- wurtzite GaN in P63mc, Mn on Ga's site next to interstitial Be, charge +2, spin 2, about Cs symmetry, nucleus: Be with 3 N at 1.64 to 1.68 Å and 6 Ga at 2.24 to 2.61 Å, part of the defect, 3.84 Å from the atom with the most spin: r²SCAN on HSE06 geometries isotropic hyperfine coupling constant for ⁹Be -1.35 MHz, ⁹Be dipolar HFC constant A_dip (A∥ = A_iso + 2A_dip) -0.26 MHz, CQ(⁹Be) 1.78 MHz, atomic spin population (Voronoi partitioning) 0.014 electrons
- diamond (C), Be(C)-N(C), charge +1, spin 1, about C3v symmetry, nucleus: Be with 1 N at 1.59 Å and 3 C at 1.71 Å, part of the defect, 1.71 Å from the atom with the most spin: r²SCAN on HSE06 geometries isotropic hyperfine coupling constant for ⁹Be 3.35 MHz, ⁹Be dipolar HFC constant A_dip (A∥ = A_iso + 2A_dip) 1.50 MHz, CQ(⁹Be) -0.40 MHz, atomic spin population (Voronoi partitioning) 0.178 electrons